Calculated properties

formula  symmetry  theory  result
MgCuGaSe₃  Cm  evGW0@r2SCAN  calculated smallest valence-to-conduction band gap at the same k-point 1.201 eV
CsRb₃Pt₂H₄  Amm2  GGA-PBEsol  bulk elastic modulus 17 GPa
Hf₂N₂S  P6₃/mmc  GGA-PBEsol  isotropically averaged refractive index n(λ → ∞) 2.979
Co₄Ni  Immm  EAM (force field)  average volume per atom 11 Å^3/atom